Compound, Theory, Result
"Ca(110)/Bi2TeO5(100), coincidence cell 2", r2SCAN+rVV10, shortest interatomic distance across the interface 2.13 Å; interface dipole -0.323 eV
Ni2Si(100)/Ta3I7(001), r2SCAN+rVV10, shortest interatomic distance across the interface 2.45 Å; interface dipole -0.276 eV
"LaGa2(10-12)/cubic SrZrO3(100), coincidence cell 2", r2SCAN+rVV10, shortest interatomic distance across the interface 2.51 Å; interface dipole 0.548 eV
AcH2(110)/GaAs(110), r2SCAN+rVV10, shortest interatomic distance across the interface 2.93 Å; interface dipole -2.65 eV
AlN(11-20)/PdF4(100), r2SCAN+rVV10, shortest interatomic distance across the interface 1.47 Å
Ag(111)/CaUO4(01-12), r2SCAN+rVV10, shortest interatomic distance across the interface 2.30 Å; interface dipole 0.0772 eV
IrSi(101)/AlInN2(010) [wurtzite (10-10)], r2SCAN+rVV10, shortest interatomic distance across the interface 1.81 Å; interface dipole 1.47 eV
Ni5Ge3(100)/InSe(0001) [P63/mmc], r2SCAN+rVV10, shortest interatomic distance across the interface 2.24 Å; interface dipole -0.179 eV
Pnma Ni2Si(100) on P42/mmc PtS(101), r2SCAN+rVV10, shortest interatomic distance across the interface 2.19 Å; interface dipole -0.429 eV
"V3B4(112)/CaAgAs(0001), coincidence cell 2", r2SCAN+rVV10, shortest interatomic distance across the interface 2.09 Å; interface dipole 2.11 eV
cubic PbTiO3(100)/Si(100), r2SCAN+rVV10, shortest interatomic distance across the interface 1.75 Å; interface dipole -1.26 eV
YRh2(110)/Ga7Te10(01-12), r2SCAN+rVV10, shortest interatomic distance across the interface 2.45 Å; interface dipole -0.956 eV
Fd-3m PrPt2(110) on Pnma YF3(010), r2SCAN+rVV10, shortest interatomic distance across the interface 2.40 Å; interface dipole -0.771 eV
cubic TaN(100)/NaHoS2(10-11), r2SCAN+rVV10, shortest interatomic distance across the interface 2.32 Å; interface dipole -0.0340 eV
ZrIr3(110)/Li2AgSb(110), r2SCAN+rVV10, shortest interatomic distance across the interface 2.57 Å; interface dipole 0.779 eV
MgAg(100)/PbSe(100), r2SCAN+rVV10, shortest interatomic distance across the interface 2.68 Å; interface dipole 0.247 eV